r2SCAN+rVV10 run on KAgCu2Te2 in C2/m finished: energy above the convex hull = 15 meV atom⁻¹, cohesive energy = 3.30 eV atom⁻¹, theoretical density = 6.07 g/cm^3, ΔHf (incl. SOC) = -0.397 eV atom⁻¹
DFT (r2SCAN) run on Na6CuF12 in R-3 finished: effective hole mass parallel to the ab plane = 5.7 m_e, hole effective mass along the c axis = 9.7 m_e
hybrid DFT (HSE06) run on Ti2I3Cl in Pmn2_1 finished: size of the largest magnetic moment inside any titanium atomic sphere = 1.58 μB
r2SCAN+rVV10 shifted to the HSE06 gap run on CsLa3CCl6 in C2/m finished: long-wavelength refractive index = 2.72, optical permittivity ε_opt = 7.38, optical constant n at 589 nm = 1.93, long-wavelength birefringence = 0.936, birefringence value (Δn) at λ = 589 nm = 0.783, direct absorption edge (α = 1 μm⁻¹) = 0.86 eV
DFT (r2SCAN) run on Gd4Si2O7Se3 in I4_1/amd finished: electric field gradient (EFG) Vzz at silicon nuclei = -2.77 ×10²¹ V/m², asymmetry parameter η of the Si EFG tensor = 0.95
DFT (r2SCAN) run on CaGa4S7 in Pmn2_1 finished: bulk modulus B0 = 23 GPa
DFT (r2SCAN) run on Ba2Cu2CmNbO8 in P4/mmm finished: electron effective mass = 1.10 m_e
DFT (r2SCAN) run on Ca3Ga2 in Immm finished: electron occupation of the 4s subshell per gallium atom = 1.5, occupied Ga 4s band center relative to the Fermi level = -5.94 eV, electron occupation of the 4p subshell per gallium atom = 3.2, occupied Ga 4p band center relative to the Fermi level = -1.43 eV
DFT (r2SCAN) run on PZT 50/50 in P4mm finished: mean Bader basin volume V_Bader of Pb = 20.6 Å³, mean Bader basin volume V_Bader of Zr = 10.1 Å³, mean Bader basin volume V_Bader of Ti = 7.2 Å³, mean Bader basin volume V_Bader of O = 13.2 Å³
DFT (r2SCAN) run on CaHfNbIr2 in I-4m2 finished: N(EF) including spin-orbit coupling = 0.53 per eV per atom, cohesive energy including spin-orbit coupling = 6.15 eV atom⁻¹
r2SCAN+rVV10 run on Rb3K3PuBr8 in R-3m finished: enthalpy of formation = -1.93 eV atom⁻¹
r2SCAN shifted to the HSE06 gap run on potassium dioxide in C2/c finished: index of refraction for c-polarized light (589 nm) = 1.39, refractive index n at 589 nm for polarisation normal to (100) = 1.45, nb(589 nm) = 1.76 [lab value: KO2 (α, tetragonal, I4/mmm): refractive index = 1.45]